Computed values

Compound  Symmetry  Case  Functional  Remark  Result
Sc3CuAu  P2/m  -  SCAN  doubtful: it includes the strain energy of another functional's geometry  formation enthalpy -0.5 eV atom⁻¹
MgSe  R3m  -  mBJ  -  directionally averaged hole effective mass (harmonic mean) 0.772 m0
tetragonal Ni5ZrSc4  P4/mmm  -  MACE-MPA-0 (machine-learned potential)  -  average volume per atom 16 Å³ per atom
rhombohedral CuScOSe  R-3m  -  SevenNet-0 (machine-learned potential)  -  elastic stiffness c44 51.46 GPa; Poisson's ratio (Voigt–Reuss–Hill average) 0.343; polycrystalline longitudinal sound velocity 5.446 km/s; isotropic aggregate VS 2.663 km/s; elastic Debye temperature θD 359.2 K
rhombohedral NiBaF6  R-3m  -  LDA  -  calculated VBM–CBM gap 1.2 eV
rhombohedral CuCo3Mo3  R3m  P = 4 GPa  SevenNet-0 (machine-learned potential)  -  average volume per atom 13 Å³ per atom
TaTiNb4Ge4  P4/m  -  LDA  -  density of states within about 0.2 eV of the Fermi energy 0.562 states/eV per atom
tetragonal Ga4Mn2Sc  I4/mmm  -  PBEsol  -  elastic stiffness c13 44.45 GPa; elastic stiffness c33 267.1 GPa; elastic stiffness c44 46.83 GPa; largest on-site spin moment 2.108 μ_B; Poisson's ratio (Voigt–Reuss–Hill average) 0.261; polycrystalline longitudinal sound velocity 5.395 km/s
orthorhombic B4PAsSb2  Amm2  -  r2SCAN  -  average volume per atom 15 Å³ per atom
trigonal ScNaSe2  P3m1  -  PBEsol  -  formation enthalpy -1.5 eV atom⁻¹
orthorhombic CoFe3  Immm  ε_biax = +1.5% in the (010) plane  MACE-MPA-0 (machine-learned potential)  -  ΔE vs. the undeformed cell 6.544 meV atom⁻¹; mean in-plane normal stress in the tension-positive convention 5.753 GPa
lapieite (NiCuSbS3)  -  ε_biax = -0.5% in the (001) plane  SevenNet-l3i5+D3(BJ) (machine-learned potential)  doubtful: it relaxed to a cell whose proportions differ from the given one's by over 8%  average volume per atom 18 Å³ per atom
orthorhombic SnAu3  Pmmn  -  MACE-MPA-0 (machine-learned potential)  -  average volume per atom 20 Å³ per atom
high-pressure clinoenstatite (MgSiO3)  C2/c  shear strain of +5.4% between the [001] and [010] directions  rigid-ion Morse (force field)  -  ΔE vs. the undeformed cell 7.014 meV atom⁻¹; shear stress τ 3.732 GPa
tetragonal Ga2Ni4FeMn  P4/mmm  -  MACE-MPA-0 (machine-learned potential)  -  average volume per atom 12 Å³ per atom
cubic Cu7Rh  Fm-3m  ε_biax = +2% in the (001) plane  r2SCAN  -  density of states within about 0.2 eV of the Fermi energy 0.421 states/eV per atom; ΔE vs. the undeformed cell 3.390 meV atom⁻¹; mean in-plane normal stress in the tension-positive convention 2.225 GPa